Simulation summary

InGaZnO4 with an amorphous structure, Ga atom (bonded to 4 O; 2.99 Å from the defect) at interstitial H (charge +1; as a hydroxyl; nearest metals Ga at 2.4 Å, Zn at 2.5 Å, Zn at 2.7 Å, Zn at 2.8 Å and Ga at 2.9 Å)
functional: HSE06 on r2SCAN geometries
remark: such values missed their lab check; a learned potential made the glass; includes a lasting rearrangement of the glass
⁷¹Ga quadrupolar coupling constant C_Q: 23.1 MHz

amorphous Ga2O3, Ga atom (bonded to 5 O; 3.54 Å from the defect) at interstitial H (charge +1; as a hydroxyl; nearest metals Ga at 2.5 Å, Ga at 2.6 Å, Ga at 2.9 Å, Ga at 3.0 Å and Ga at 3.3 Å)
functional: HSE06 on r2SCAN geometries
remark: such values missed their lab check; a learned potential made the glass; the sign means little, as η is near 1
⁷¹Ga quadrupolar coupling constant C_Q: -18.1 MHz